DFT results

BBr3 adsorbed on Mo(111) by detailed balance with unit sticking on r2SCAN+rVV10//rev-vdW-DF2 (remark: the same calculation in rev-vdW-DF2 missed its lab check on binding energies; some starts fell apart, so it may be short-lived) => log10 of the desorption rate constant in s⁻¹ at 200 °C -19.2, log10 of the desorption rate constant in s⁻¹ at 300 °C -13.0, log10 of the desorption rate constant in s⁻¹ at 400 °C -8.8
bare Ru(0001) slab, tetrakis(ethylmethylamido)hafnium adsorbed on a full inhibitor layer of butanal (bound by butanal → C4H7O* + ½ H2; 3.8 per nm²), less one molecule per cell,, supercell area 1.57 nm², p_gas = 10 Pa by transition-state theory on r2SCAN+rVV10 (remark: not checked against measurements; with estimated vibrations) => log10(θ) at adsorption-desorption equilibrium for the intact molecule, 250 °C, reactions ignored -5.8